Calculated properties

HSE06 on r²SCAN+rVV10 geometries run on polar orthorhombic HfO2 (space group Pca2_1) with 9.38% of the cations replaced by Sc and 9.38% by V, stress-free, one Hf26Sc3V3O64 SQS, most favourable unconstrained ferroelectric reversal path identified in a cell of 32 f.u. finished: theoretical band gap (at the transition state) = 3.7 eV
HSE06 on r²SCAN+rVV10 geometries run on a parallel bilayer of GaS in AbbA BccB stacking, at -2% biaxial strain, sites lettered from the bottom, anions in capitals (remark: not checked against measurements) finished: theoretical band gap = 3.0 eV
hybrid DFT (HSE06) run on polar o-Hf0.75Zr0.25O2 with 6.25% of the cations replaced by Si, σ = 0, single SQS configuration, Hf23Zr7Si2O64 (remark: not checked against measurements) finished: theoretical band gap (counting any defect levels) = 5.9 eV
rev-vdW-DF2 with spin-orbit coupling run on HfSSe (Se-Hf-S from the top) on GaSe in the AbbA BaC stacking, stacking written from the bottom layer up, anion sites capitalized, lattice mismatch fully accommodated by strain (remark: not checked against measurements) finished: theoretical band gap = 0.7 eV
DFT (PBEsol) run on monoclinic (P21/c) ZrO2 with uncompensated vacancies on 1.56% of the O sites, clamped to the polar phase's (111) plane at 0% biaxial strain, in its own lowest orientation, Zr32O63 cell (remark: not checked against measurements; the monoclinic phase is strongly distorted) finished: theoretical band gap (counting any defect levels) = 1.4 eV
r²SCAN+rVV10 run on V/N co-substituted polar orthorhombic ZrO2, V at 6.25% of the cation sublattice and N at 3.12% of the anion sublattice, σ = 0, single SQS configuration, Zr30V2O62N2 (remark: not checked against measurements) finished: theoretical band gap (counting any defect levels) = 2.4 eV
HSE06 on r²SCAN+rVV10 geometries run on polar orthorhombic (Pca21) HfO2 with La on 6.25% of the cation sites and compensating vacancies on 1.56% of the O sites, epitaxially strained to the (111) plane of the polar phase at -1% biaxial strain, in its own lowest-energy orientation, single Hf30La2O63 SQS (remark: not checked against measurements) finished: theoretical band gap (counting any defect levels) = 5.0 eV
HSE06 on r²SCAN+rVV10 geometries run on a bilayer of WSiGeN4 (N-Si-N-W-N-Ge-N from the bottom) on MoSi2N4 in AbBcBbA BaAcAaB stacking, sites lettered from the bottom, anions in capitals, strained to a common lattice (remark: not checked against measurements) finished: theoretical band gap = 1.8 eV
HSE06 on r²SCAN+rVV10 geometries run on wurtzite AlN with 16.7% Be and 16.7% Zr on the cation sublattice, zero stress, single Al32Be8Zr8N48 SQS, homogeneous polarization switching via the nonpolar h-BN-like phase finished: theoretical band gap (at the transition state) = 1.5 eV
DFT (LDA) run on NaCl-type GaN with Fe substituting 4.17% of the cations, σ = 0, single SQS configuration, Ga46Fe2N48 (remark: the same calculation in HSE06 missed its lab check) finished: theoretical band gap (counting any defect levels) = 0.0 eV
HSE06 on r²SCAN+rVV10 geometries run on polar orthorhombic HfO2 (space group Pca2_1) with 3.12% of the cations replaced by Sr and 3.12% by W, zero stress, one Hf30SrWO64 SQS supercell, coherent switching, oxygen moving across the cation planes, Pbcm pathway finished: theoretical band gap (at the transition state) = 3.8 eV
r²SCAN+rVV10 run on perovskite phase of KTaO3, (111)-oriented film under +2% biaxial strain, space group Cm (remark: not checked against measurements) finished: theoretical band gap = 2.6 eV